PBEsol run on Cs2ZrBr5I in I4mm, (100) in-plane biaxial strain of +1.6% (remark: without LO-TO splitting) finished: highest optical phonon frequency at Γ = 226 cm⁻¹
PET-OMat-S (machine-learned potential) run on Li2BaI4 in C2/m finished: formation energy = -1.56 eV per atom
SCAN+rVV10 run on Cd5Se3Te2 in Immm finished: formation energy = -0.45 eV per atom
HSE12s run on MgPt2Zn2Ga2 in R-3m finished: average DOS within approximately ±0.2 eV of the Fermi level = 0.197 states/eV per atom
HSE06 run on Ag2InGaO4 in P-3m1 (remark: without LO-TO splitting) finished: highest optical phonon frequency at Γ = 675 cm⁻¹
HISS run on B4P2AsSb in P-4m2 finished: C13 = 73.48 GPa, C33 = 322.9 GPa, C44 = 166.6 GPa, polycrystalline Poisson's ratio ν (Hill average) = 0.139, H_V (empirical estimate) = 22.31 GPa, isotropic aggregate V_P = 8.659 km/s
MACE-MPA-0 (machine-learned potential) run on In4Bi in P-3m1, uniaxial strain ∥ [1-100]: -1.6% finished: E_strain = 0.201 meV/atom, uniaxial tensile stress (negative in compression) = -0.123 GPa
r2SCAN run on InAlN2 in Pmc21, -2.4% biaxial strain in the (010) plane, other dimensions held finished: mean NN distance = 1.926 Å, distance from indium to the closest atom in its first coordination shell = 2.104 Å, largest In–ligand distance in the first coordination shell = 2.151 Å
MEAM (force field) run on MnCo in Pmma, (001) in-plane biaxial strain of -0.5% finished: mean atomic volume = 11.4 Å³ per atom
r2SCAN run on LiAgCl2 in I-42d finished: directional harmonic mean hole mass ⟨1/m_h*⟩⁻¹ = 3.343 m0
LDA run on Ru2Ni3Ag in P4/mmm finished: formation energy = 0.17 eV per atom
rMS-RPBEl run on ZrVP in P-62m, lattice parameters set to ZrMoP values finished: average DOS within approximately ±0.2 eV of the Fermi level = 0.362 states/eV per atom, DOS spin polarization near E_F = -37.56 %, largest local magnetic moment (spin contribution) = 1.416 μ_B
PBEsol run on Ag3NbS2TeSe in Cm, +2% biaxial strain in (001), no Poisson relaxation finished: lowest zone-center optical phonon frequency (negative if imaginary) = 46.28 cm⁻¹, one-third of the trace of the high-frequency dielectric tensor = 6.026, long-wavelength index of refraction (isotropic average) = 2.455
PBEsol run on A15 V3Au in Pm-3n finished: average DOS within approximately ±0.2 eV of the Fermi level = 1.750 states/eV per atom
MACE-MPA-0 (machine-learned potential) run on Fe3Pd2 in I4/mmm finished: mean atomic volume = 13.7 Å³ per atom
PET-OMAD-S (machine-learned potential) run on NbMoSi4 in C2/m (remark: without LO-TO splitting) finished: highest optical phonon frequency at Γ = 376 cm⁻¹